Calculated properties

HSE06//r2SCAN+rVV10 predicts that the reaction 1/2 Br2(g) → Br(surface) on initially clean Ge(100)-p(2×2) with buckled dimers after adsorption of 9.4 Br atoms per nm² (surface area of 1.28 nm² per cell) (remark: r2SCAN+rVV10 missed its lab check on metals; a rebuilt layer, which a real surface needn't reach) has a mean ΔE_rxn from zero up to this coverage of -1.33 eV and a mean reaction energy between 7.8 nm⁻² and this coverage of -0.78 eV.

r2SCAN+rVV10 gives anatase-phase TiO2 in which 2 Zn and 4 Ta replace Ti atoms in a cell of 12 formula units (most stable configuration found, cell and ions fully relaxed, P-1 symmetry) (remark: not checked against measurements) a normalized projection of the VBM onto O atoms of 0.75, a normalized projection of the VBM onto Zn atoms of 0.19, a Ti character of the CBM of 0.80, a Ta character of the CBM of 0.11 and an O character of the CBM of 0.08.

RPBE on rescaled r2SCAN geometries gives a freestanding NW (wire axis ∥ [100], D = 0.83 nm) of cubic IrAl in Pm-3m, cubic (12 atoms/cell, cell formula Al6Ir6) a g(EF), electronic density of states per atom at the Fermi level of 0.421 states/(eV atom).

ωB97M-V//r2SCAN+rVV10 gives the reaction [C4H10O3Si]H* + HfCp(NMe2)3 → [C4H10O3Si]Hf(C5H5)(NMe2)2* + HNMe2 (HfCp(NMe2)3 = (cyclopentadienyl)tris(dimethylamido)hafnium) at a full inhibitor layer of butyltrihydroxysilane (bound by Si(nBu)(OH)3 + OH* → SiC4H11O3* + H2O; 4.2 per nm²) on amorphous HfO2 with 6.7 OH per nm² (1.19 nm² cell) (remark: not checked against measurements; one patch of a glass that a learned potential made; the reference layer relaxed to a lower form; the separated products may be too high) a ΔE_rxn (separated reactants → separated products) of -0.94 eV.